First-principles data

DFT (PBE) gives the (11-20) NiAs-type PtSb surface (P6_3/mmc) (4.2 Å film) a DOS near E_F (about ±0.2 eV) of 0.367 states/eV per atom.

BLYP gives Bi2Li9Sb (Immm) a formation enthalpy of -0.6 eV/atom.

DFT (r2SCAN) predicts that a substitutional Ag atom in hcp Mg (P6_3/mmc) (2.78% Ag) has a DOS near E_F (about ±0.4 eV) of 0.351 states/eV per atom.

MACE-MPA-0 (machine-learned potential) predicts that InLiCs2Cl6 (Fm-3m) has a formation enthalpy of -1.8 eV/atom.

PBE+D3(BJ)+SOC gives a two-dimensional (2D) nanosheet of CuLiBr2 (P-4m2) (1 layer) a CBM depth below vacuum of 3.0 eV.

DFT (PBE) gives the (11-20) surface of Ge3C (P63mc) (7.3 Å film) a CBM depth below vacuum of 4.1 eV.

HSE06@PBE gives the (100) surface of AgLiS (Cmcm) (6.8 Å film) a CBM depth below vacuum of 2.7 eV.

optB88-vdW predicts that the (010) surface of brookite TiO2 (Pbca) (13.9 Å film) has a calculated direct band gap of 2.233 eV. In the lab, bulk TiO2 (brookite, Pbca) shows a band gap of 3.0 eV.

DFT (r2SCAN) predicts that the (0 0 1) C49 HfSi2 surface (7.3 Å film) has a DOS near E_F (about ±0.2 eV) of 0.327 states/eV per atom.

HSE06@PBE predicts that Zn2PI (P3m1) has a calculated VBM–CBM gap of 1.7 eV.

hybrid DFT (HSE06) predicts that substitutional Fe on the Mn site in rutile-type MnF2 (1 in 8) (remark: doubtful) has a calculated largest gap near E_F of 3.594 eV. As measured, undoped MnF2 (rutile, P42/mnm) has a band gap of 9.0 eV.

DFT (PBE) predicts that neutral interstitial Ti in TiZrPb2O6 (Pm) (30-atom cell) (remark: doubtful: the moment doesn't fit the electron count, so bands are partly filled on this k-mesh) has a total magnetization of the cell of 1.5 μB and a highest spin moment of any atom of 0.406 μB.

DFT (r2SCAN) gives the (11-20) ordered Cd0.5Zn0.5Te surface (P3m1) (11.0 Å film) a CBM depth below vacuum of 3.5 eV.

DFT (PBEsol) predicts that a (0001) slab of Hf3Sc (about 10 Å thick, with Ta for the outermost Hf) has a DOS near E_F (about ±0.2 eV) of 1.213 states/eV per atom.

DFT (PBEsol) gives substitutional Ta on the Sn site in ilmenite-type SnMgO3 (1 in 8) an a of 5.299 Å, a unit-cell edge length c of 14.10 Å, a ⟨d⟩ from the doped site to its 6 NNs of 2.014 Å and an atomic volume change ΔΩ/Ω_0 of 0.731 %.

hybrid DFT (HSE06) gives CuPt-ordered Ga0.5Al0.5As (R3m) a calculated VBM–CBM gap of 1.5 eV.

DFT (r2SCAN) predicts that the (0 1 0) RuAs4 surface (P2_1/c) (5.1 Å film) has a γ_surf of 0.8 J/m².

DFT (PBEsol) gives a neutral N vacancy (site 3 of 4) in Sn3N4 (P31c) (28-atom cell, N-rich) an E_form of 1.2 eV.

SevenNet-0 (machine-learned potential) gives a neutral O monovacancy (site 1 of 4) in TaAsO5 (Pnma) (28-atom cell, from the pure elements) an E_form of 2.4 eV.

DFT (PBE) gives a neutral Hf monovacancy (site 2 of 2) in Hf2ZnMgO6 (R3) (40-atom cell) an average displacement of first-nearest-neighbor atoms away from the defect site of -0.021 Å and a largest host-atom relaxation distance of 2.963 Å.

DFT (LDA) gives Li substituting for Mg in MgCuSn (F-43m) (1 in 8) (remark: doubtful: it includes the strain energy of another functional's geometry) a substitution energy of 0.2 eV.

hybrid DFT (HSE06) predicts that ZnK4P2 (R-3m) has a calculated largest gap near E_F of 1.641 eV and a calculated gap between the highest occupied and lowest unoccupied levels of 1.641 eV.

HSE06@PBE gives the (0 1 0) ordered Ge0.125Si0.875 surface (Cmm2) (9.5 Å film, hydrogen-capped) an ionization energy of 4.9 eV.

DFT (PBEsol) predicts that the (11-20) surface of CdHgTe2 (R3m) (9.2 Å film) has a γ_surf of 0.2 J/m².

DFT (PBE) predicts that Ni (Fm-3m) has a net magnetic moment μ of 0.6 μB per atom. Experimentally, it has a saturation moment per atom of 0.6 μB (fcc).

optB88-vdW gives Au2Sc3CsTe6 (C2/m) (remark: doubtful: it includes the strain energy of another functional's geometry) a formation enthalpy of -0.9 eV/atom.

PBE+D3(BJ) predicts that a two-dimensional (2D) nanosheet of BiSb3Se4Te2 (Pm) (1 layer) has a cleavage energy of 0.4 J/m².

DFT (PBEsol) predicts that the (11-20) CSi3 surface (R3m) (6.8 Å film) has a mean nearest-neighbour distance of 1.982 Å, a film thickness t from the outermost nuclear positions of 6.449 Å and a minimum interatomic distance of 1.827 Å.

DFT (PBEsol) gives a neutral As monovacancy in TlSr2AsI2 (P-6m2) (under +0.75% of biaxial strain in the (0001) plane (on the ordered crystal's own axes), 24-atom cell) a highest spin moment of any atom of 0.017 μB.

PET-MAD-S 1.6 (machine-learned potential) gives NbW3Se2Te6 (Pm) (remark: doubtful: it includes the strain energy of another functional's geometry) a formation enthalpy of -0.3 eV/atom.

PW91 gives the (0 0 1) B20 AlPt surface (P2_13) (9.8 Å film) a work function φ of 4.4 eV.

HSE06@PBE gives the (001) surface of rock-salt NaF (Fm-3m) (6.9 Å film) a calculated VBM–CBM gap of 7.7 eV. Experiment gives bulk NaF (Fm-3m) a band gap of 11.5 eV (approximate value).